- Sc$_{8}$SbAs$_{3}$Te$_{4}$ in R-3m, No. 166: DFT (r2SCAN) interband ε2 (0.5 eV) 7.8, interband ε2 (0.75 eV) 4.5, interband ε2 (1 eV) 5.6, interband ε2 (1.25 eV) 7.9, interband ε2 (1.5 eV) 9.0, interband ε2 (2 eV) 8.3
- RuRh$_{2}$IrGa$_{4}$ in R-3m, No. 166: DFT (r2SCAN) interband ε2 (3 eV) 11, interband ε2 (5 eV) 5.3
- CaPd6Pt6 in Immm: DFT (r2SCAN) interband ε2 (3 eV) 13, interband ε2 (5 eV) 5.4
- BaCu5Si2 in Immm: DFT (r2SCAN) interband ε2 (0.5 eV) 51, interband ε2 (0.75 eV) 25, interband ε2 (1 eV) 14, interband ε2 (1.25 eV) 9.9, interband ε2 (1.5 eV) 8.5, interband ε2 (2 eV) 10
- LaNiZnN in P4/nmm, No. 129: DFT (r2SCAN) interband ε2 (3 eV) 6.5, interband ε2 (5 eV) 5.4
- EuCd2Sb2 in P-3m1: r²SCAN+rVV10 interband ε2 (0.5 eV) 5.5, interband ε2 (0.75 eV) 6.7, interband ε2 (1 eV) 6.7, interband ε2 (1.25 eV) 6.4, interband ε2 (1.5 eV) 5.0, interband ε2 (2 eV) 7.2
- La$_{2}$YAg$_{2}$Al$_{7}$ in R-3m, No. 166: DFT (r2SCAN) interband ε2 (0.5 eV) 45, interband ε2 (0.75 eV) 39, interband ε2 (1 eV) 36, interband ε2 (1.25 eV) 38, interband ε2 (1.5 eV) 32, interband ε2 (2 eV) 33
- BaPdAs in P6$_{3}$/mmc, No. 194: r²SCAN+rVV10 interband ε2 (3 eV) 4.9, interband ε2 (5 eV) 6.0
- La$_{2}$FeGa$_{6}$ in Fm-3m, No. 225: DFT (r2SCAN) interband ε2 (0.5 eV) 54, interband ε2 (0.75 eV) 38, interband ε2 (1 eV) 30, interband ε2 (1.25 eV) 31, interband ε2 (1.5 eV) 28, interband ε2 (2 eV) 28
- SrAu$_{4}$Al$_{4}$ in I4/m, No. 87: DFT (r2SCAN) interband ε2 (3 eV) 14, interband ε2 (5 eV) 4.8
- La3Ir2Ge7 in Cmmm: DFT (r2SCAN) interband ε2 (0.5 eV) 52, interband ε2 (0.75 eV) 34, interband ε2 (1 eV) 31, interband ε2 (1.25 eV) 24, interband ε2 (1.5 eV) 21, interband ε2 (2 eV) 22
- Zr$_{2}$Be$_{2}$Tl in Cmmm, No. 65: DFT (r2SCAN) interband ε2 (3 eV) 14, interband ε2 (5 eV) 9.5
- Y$_{4}$Cu$_{3}$Au in Pmm2, No. 25: DFT (r2SCAN) interband ε2 (3 eV) 6.0, interband ε2 (5 eV) 4.7
- YRhCuSi2 in I-4m2: DFT (r2SCAN) interband ε2 (0.5 eV) 55, interband ε2 (0.75 eV) 44, interband ε2 (1 eV) 34, interband ε2 (1.25 eV) 23, interband ε2 (1.5 eV) 14, interband ε2 (2 eV) 9.7
- SrNi$_{3}$Zn$_{2}$ in P6/mmm, No. 191: DFT (r2SCAN) interband ε2 (3 eV) 10, interband ε2 (5 eV) 4.8
- Ca$_{3}$Pd$_{4}$In$_{2}$ in C2/m, No. 12: DFT (r2SCAN) interband ε2 (3 eV) 5.9, interband ε2 (5 eV) 4.6